Calculated properties

With r²SCAN ΔSCF, we obtain for a vacancy of Mo next to interstitial H in 2H-MoS2 in P63/mmc (2H polytype, at the measured lattice, charge -3, atom: S with 1 H at 1.36 Å and 2 Mo at 2.43 Å, 1.4 Å from the defect) (remark: such values missed their lab check, which had only other elements; an unsure alignment) a core-level S 2p binding-energy shift (relative to the perfect crystal) of -0.47 eV and an initial-state part of the S 2p shift (relative to the perfect crystal) of -0.78 eV. Calculations on Ga migration by the interstitial mechanism in MoN in Pnma (axes b < c < a) with r²SCAN (remark: not checked against measurements; the perfect host can distort, which makes this less sure) yield a migration barrier (along [010]) of 2.04 eV, a migration barrier (within the (100) plane) of 2.12 eV, a migration barrier (in all three dimensions) of 2.77 eV, a solution energy at the highest saddle (against bulk Ga) of 9.81 eV, an energy of the true interstitial above the lowest form, where it takes a host atom's site of 0.83 eV and a migration barrier as a true interstitial, never resting on a host atom's site of 1.95 eV. Calculations on zinc blende Al0.75Sc0.25N with Mg on 4.17% of the cation sites and Hf on 4.17% of the cation sites (stress-free, one quasi-random Al32Sc12Hf2Mg2N48 cell) with r²SCAN (remark: not checked against measurements) yield an energy relative to the wurtzite phase of 114.8 meV per formula unit. With HISS, we obtain for a Ga vacancy with added 3 H near the interface of pseudomorphic Al0.25Ga0.75N on GaN(0001) (4.2 Å into the Al0.25Ga0.75N from interface 1, the Ga face, (0001), of GaN against Al0.25Ga0.75N) (remark: one site in one model; not checked against measurements) a binding energy (positive if bound) relative to 3 free H atoms (charge 0 before and after) of 14.49 eV, a binding energy (positive if bound) relative to 3 free H atoms (Fermi level at mid-gap of GaN) of 14.15 eV and a binding energy (positive if bound) relative to 3 free H atoms (Fermi level at the CBM of GaN) of 8.88 eV. Calculations on the reaction N-SiH(NH2)(NMe2)* + NH3 → N-SiH(NH2)2* + HNMe2 (co-reactant's ligand exchange; following N-H* + SiH(NMe2)3 → N-SiH(NMe2)2* + HNMe2 and then N-SiH(NMe2)2* + NH3 → N-SiH(NH2)(NMe2)* + HNMe2; the grafted Si is bonded to one NH of the surface) on NH₂/NH-terminated β-Si₃N₄(0001) (6.0 and 6.0 nm⁻², respectively) (1.50 nm² cell) with transition-state theory on HSE06-D3(BJ)//r²SCAN+rVV10 with a ωB97M-V cluster correction (remark: r2SCAN+rVV10 missed its lab check on barriers) yield a log10 of the rate of crossing the barrier in s⁻¹ (from the gas at 1 Torr, per free site, 100 °C) of -14.1, a log10 of the rate of crossing the barrier in s⁻¹ (from the gas at 1 Torr, per free site, 200 °C) of -10.8, a log10 of the rate of crossing the barrier in s⁻¹ (from the gas at 1 Torr, per free site, 300 °C) of -8.6, a log10 of the rate of crossing the barrier in s⁻¹ (from the gas at 1 Torr, per free site, 400 °C) of -7.1, a log10 of the rate constant of crossing the barrier in s⁻¹ (from the adsorbed state, 100 °C) of -8.5 and a log10 of the rate constant of crossing the barrier in s⁻¹ (from the adsorbed state, 200 °C) of -4.4. Calculations on the breaking of the Si-O bond of Si(OH)₃-OH with H₃PO₄ as the aqueous etchant (4 further explicit waters, etchant at 1 mol/L, associative path) with ωB97M-V/SMD//B3LYP-D4 (remark: this method missed its lab check) yield an electronic energy of the reactant complex relative to the separated reactants of -51.5 kJ/mol, an electronic energy of the first transition state relative to the separated reactants (Si-O forms) of -2.9 kJ/mol, an electronic energy of the first intermediate relative to the separated reactants (adduct) of -10.4 kJ/mol, an electronic energy of the second transition state relative to the separated reactants (H transfer) of 5.3 kJ/mol, an electronic energy of the second intermediate relative to the separated reactants (adduct) of -19.9 kJ/mol and an electronic energy of the third intermediate relative to the separated reactants (adduct) of -21.5 kJ/mol. Calculations on *CH₃C(C)CH₂ → *CH₃C(C)CH + *H on Mo₅Si₃(110) (Si-terminated) with harmonic transition-state theory on rev-vdW-DF2 (remark: this method missed its lab check on barriers) yield a log10 of the forward rate constant in s⁻¹ (200 °C) of 1.3, a log10 of the forward rate constant in s⁻¹ (300 °C) of 3.6, a log10 of the forward rate constant in s⁻¹ (400 °C) of 5.1 and a log10 of the backward rate constant in s⁻¹ (300 °C, per site at unit coverages) of 3.5. With LAK, we obtain for Cl-for-O substitution in the TiN(001)/a-ZrO₂/TiN(001) stack (excess O: 5.2 nm⁻²) (2.1 Å from the electrode's outer plane at interface 1, at a site bonded to 1 Ti + 2 Zr, 8.6×10¹³ per cm²) (remark: one site in one model; includes a wider rearrangement of the stack; another form of the defect shifts it differently; only its sign was checked against measurements) a shift of the electron barrier (positive if the effective work function rises) of -0.34 eV. With r²SCAN molecular dynamics, we obtain for one impact of a neutral 25 eV Ar atom on Si(111) carrying a monolayer of CH₃, one on every top Si (incident along the normal, on a line that passes 1.03 Å from H 2.3 Å above the top and 1.30 Å from H 2.3 Å above the top, slab at 0 K, depths below the host's highest atom, negative above it) (remark: one trajectory, not a mean) a gain in potential energy (at 41 fs) of 5.28 eV, a gain in potential energy (at 49.2 fs) of 10.90 eV, a gain in potential energy (at 84.9 fs) of 14.01 eV, a gain in potential energy (at 110.8 fs) of 16.62 eV, a gain in potential energy (at 135.3 fs) of 13.96 eV and a gain in potential energy (at 294.5 fs) of 13.22 eV. With HSE, we obtain for Pd in an interstitial position in FeSi-type RuSi in P2₁3 a distance from the Pd atom to its nearest neighbour, Si (charge 0) of 2.13 Å and a distance from the Pd atom to its nearest neighbour, Si (charge -1) of 2.13 Å. Calculations on a Co-on-Ga substitution in Ga₃AlP₄ in P4̄3m (an ordered alloy, with the pure elements as reservoirs) with r²SCAN with HSE06 band edges (remark: not checked against measurements) yield a formation energy with Fermi level in mid gap of 1.26 eV and a most stable charge with Fermi level in mid gap of -1 e. Calculations on a Rh-on-Hf substitution in monoclinic HfO₂ in P2₁/c (charge +2, spin 3/2, about C1 symmetry, nucleus: Rh with 6 O at 1.85 to 2.13 Å, part of the defect and with the most spin) with HSE (remark: transition-metal guests' couplings missed their lab check; a lower, rearranged state exists; the orbital term is left out, and may be large) yield an isotropic ¹⁰³Rh hyperfine coupling a of 26.5 MHz and an axial ¹⁰³Rh hyperfine coupling b (A∥ = a + 2b) of -6.95 MHz.